Calculated properties

* ScAuTe2 [R-3m], constrained to the ScInTe2 lattice: vdW-DF DOS within ~0.2 eV of E_F 0.299 states/eV per atom, mean Fermi velocity ⟨v_F⟩ 2.624 10⁵ m/s
* Ti2CrRu [Fm-3m]: LDA DOS within ~0.2 eV of E_F 1.104 states/eV per atom, mean Fermi velocity ⟨v_F⟩ 3.991 10⁵ m/s, maximum local spin moment 0.000 μB